Calculated properties

r2SCAN+rVV10 run on Sc5Si3(0001) (P63/mcm) on ThO2(111) (Fm-3m) finished: shortest interatomic distance across the interface = 2.03 Å, interfacial dipole energy = 1.57 eV
r2SCAN+rVV10 run on Ir(111) (Fm-3m) on PtS2(0001) (P-3m1) (remark: this method failed a lab check: work of separation) finished: work per unit area to separate the interface into two free surfaces = 1.68 J/m²